formula  symmetry  system  method  result
HfFe4Zr  F-43m  -2% uniaxial strain along [001]  LDA  net magnetic moment 0.6 μB per atom
Cr₅Ir  No. 123  -1% biaxial strain in the (100) plane  PET-OMat-S (machine-learned potential)  energy relative to the unstrained cell 3.155 meV/atom; mean in-plane stress, positive in tension -4.217 GPa